DFT results

V_In + H near the interface of a-HfO$_2$ on a-In$_3$GaZn$_2$O$_8$, 3.2 angstroms inside the In$_3$GaZn$_2$O$_8$ (amorphous) from interface 1 | HISS (remark: one site in one model; includes a wider rearrangement of the stack; not checked against measurements) | binding energy (positive if bound) relative to a free H atom (charge +1 before and after) 4.55 eV | binding energy (positive if bound) relative to a free H atom (charge 0 before and after) 4.72 eV | binding energy (positive if bound) relative to a free H atom (Fermi level at mid-gap of amorphous In3GaZn2O8) 4.72 eV
Mg in place of Ga with additional H near the interface of amorphous SiO$_2$ atop amorphous InGaZnO$_4$ in model 2, 3.9 angstroms inside the InGaZnO$_4$ (amorphous) from interface 1 | r2SCAN (remark: one site in one model; not checked against measurements) | binding energy (positive if bound) relative to a free H atom (charge +1 before and after) 3.78 eV | binding energy (positive if bound) relative to a free H atom (charge 0 before and after) 4.63 eV | binding energy (positive if bound) relative to a free H atom (Fermi level at the VBM of amorphous InGaZnO4) 4.24 eV | binding energy (positive if bound) relative to a free H atom (Fermi level at mid-gap of amorphous InGaZnO4) 4.29 eV | binding energy (positive if bound) relative to a free H atom (Fermi level at the CBM of amorphous InGaZnO4) 3.53 eV